Formula & Symmetry & Case & Method & Result & experiment \\
\hline
anticotunnite Na₂S & - & - & HSEsol & heat of formation -1.1 eV atom⁻¹ & Na2S (cubic, Fm-3m): formation enthalpy -372 kJ/mol (298 K) \\
KLaF₄ & I4₁/amd, #141 & - & r²SCANh & calculated band-gap energy 8.8 eV & - \\
La₈I₇ & P6̄m2, #187 & no spin & r²SCAN & cell volume per atom 35 Å^3/atom & - \\
NaMn₃Te₄ & P6₃/mmc, #194 & - & r²SCAN & mass per unit volume 5.56 g/cc; cohesive energy per atom 3.11 eV atom⁻¹; N(EF) 0.35 per eV per atom & - \\
CdMnO₂ & C2/m, #12 & - & r²SCAN+U & net magnetic moment μ 0.0 Bohr magnetons per atom & - \\
Rb2NiMnBr6 & P4/mbm & transition: Néel & r²SCAN+U+rVV10 fit to orders & T_N^MF (total-energy mapping) 431 K; θCW (fit to energies of magnetic configurations) -221 K; width of the magnon spectrum from mapping the energies of magnetic orders onto a spin model 142 meV; magnon velocity vm by energy-mapping analysis 12.3 km/s & - \\
SrBe₂Ge₂O₇ & Pmn2₁, #31 & - & r²SCAN & mass per unit volume 4.41 g/cc; energy above the lowest-energy combination of other phases 7 meV atom⁻¹; cohesive energy per atom 5.59 eV atom⁻¹ & - \\
CoGeF₈ & Imm2, #44 & - & r²SCAN & calculated band-gap energy 0.9 eV & - \\